First-principles data

K2Cu2Cl5 (Ima2) by HSE06 -> highest Cu on-site moment magnitude within atom-centered spheres 0.44 Bohr magnetons